crystal	space group	method	DOS at the Fermi level [per eV per atom]
CaFeMnSi₂	#119	r2SCAN	0.44
SbSe₃Sn₄	#139	r²SCAN+rVV10	0.31
Ag₄Ge₃InSr₂	#115	r2SCAN	0.41
Ca₂Ga₄NiRh₃	#115	r2SCAN	0.37
LaRh₂SiZn	#129	r2SCAN	0.34
Bi₂PtS	#166	r2SCAN	0.41
Co₈Ga₃GeMn₄	#166	r2SCAN	0.53
Ag₅Ir₂La₄	#10	r2SCAN	0.44
Zr5Zn2Sb	I4/mcm	r2SCAN	0.68
Ta2VTe2Se4	P3m1	r²SCAN+rVV10	0.32
LaSnTl₂	#123	r2SCAN	0.61
Fe₄GaSb₁₂	#204	r2SCAN	0.25
Pd5BiSb	P4/mmm	r2SCAN	0.69
Ge₄Li₄Pr₃	#71	r2SCAN	0.24
Mo₁₀Ta	#12	r2SCAN	0.47
Ag₂LaSn	#225	r2SCAN	0.43
Ag3SeS	P-1	r2SCAN	0.21
CScTeY	#164	r2SCAN	0.14
Co₂PdTi	#123	r2SCAN	0.48
Co₂CrIr	#63	r2SCAN	0.58
Mg₂Y	#62	r2SCAN	0.67
AlC₂STa₄	#187	r2SCAN	0.25
CuPd₃Si₄Y₂	#115	r2SCAN	0.32
Ge12Si17P3	P1	r2SCAN	0.18